With HSE06, we obtain for CaCsF6Sc (#174) a bulk modulus of 71 GPa.

Calculations on Mg2Ag2Ga2Se3S3 (P1) with r2SCAN+D3(BJ) yield a volume of 23.2 Å³ per atom.

Calculations on zinc-blende aluminum nitride (-3% uniaxial strain along [110]) with LDA yield an energy relative to the unstrained cell of 10.16 meV/atom and a uniaxial stress, positive in tension of -10.58 GPa.

With r2SCAN+SOC, we obtain for Al3CoMn2 (#123) a net moment of 0.87 μB per atom.

Calculations on Ge2Pb2S3Se (#166) (on the lattice of Pb2Sn2S3Se) with rev-vdW-DF2 yield a calculated smallest direct gap of 0.428 eV.

Calculations on O4PtSr2 (#65) with r2SCAN yield a volume of 16.8 Å³ per atom.

With SCAN+rVV10, we obtain for AlAs (aluminum arsenide) (#136) an energy of formation of -0.50 eV per atom. As measured, AlAs (F-43m) has a formation enthalpy of -27.8 kcal/mol (298 K).

With HSE03, we obtain for CuAl2 (copper dialuminide) (#10) a calculated band gap of 0.00 eV. In experiments on CuAl2 (CuAl2 type, I4/mcm), the band gap is 0 eV (a metal, no gap).

Calculations on Pd3Ag (Pmm2) with PBEsol yield a resistivity at 300 K of 15.8 μΩ cm.

Calculations on InN3Sc2 (#10) with r2SCAN yield a calculated band gap of 1.22 eV.

With r2SCAN, we obtain for Cu3Ir (#139) a resistivity at 300 K of 19.9 μΩ cm.

With r2SCAN, we obtain for La2RbSe4Tl (#187) a volume of 33.4 Å³ per atom.

With GW (G₀W₀@HSE06), we obtain for Cl6NaRb2Sc (#225) a calculated smallest direct gap of 7.878 eV and a median energy of the optical transitions of 14.30 eV.

Calculations on rutile germanium dioxide with AM05 yield a calculated smallest direct gap of 1.472 eV. Measurements on it find a band gap of 4.68 eV (rutile).

With r2SCAN, we obtain for Al2Ga3La (#164) (remark: doubtful: two programs disagree under PBEsol) a Drude plasma energy (mean over directions) of 5.254 eV, a Drude plasma energy (along c) of 3.114 eV and a resistivity times mean free path, ρλ (along c) of 38.27 10⁻¹⁶ Ω m².

With PBEsol, we obtain for BiNa2O6Ta (#146) (at 8 GPa) a volume of 11.8 Å³ per atom.